DFT results

1. Mg2ScCl6 [P-1]: HSE06 hybrid DFT calculated band-gap energy 1.59 eV
2. BiICl4 [C2/c]: HSE06 hybrid DFT calculated band-gap energy 3.16 eV
3. Pu3Cl7F [Cm]: r²SCAN+rVV10 calculated band-gap energy 0.00 eV
4. Li2CeCu2S4 [C2/m]: r2SCAN meta-GGA calculated band-gap energy 0.44 eV
5. RbK2OF [P21/m]: r2SCAN meta-GGA calculated band-gap energy 1.67 eV
6. C10H10N4O2S2 [P-1]: HSE06 hybrid DFT calculated band-gap energy 3.96 eV
7. Rb2HoTmS4 [P2/m]: HSE06 hybrid DFT (remark: 4f levels left out) calculated band-gap energy 3.22 eV
8. CeMgTeO6 [P-31c]: HSE06 hybrid DFT calculated band-gap energy 3.32 eV
9. Sn4GeS6 [Cc]: r²SCAN+rVV10 calculated band-gap energy 1.30 eV
10. CrPoBr [P3m1]: HSE06 hybrid DFT calculated band-gap energy 0.36 eV
11. Ca2YbReO6 [P21/c]: HSE06 hybrid DFT calculated band-gap energy 1.32 eV
12. ordered K2NaSb0.5As0.5 [P-6m2]: HSE06 hybrid DFT calculated band-gap energy 0.81 eV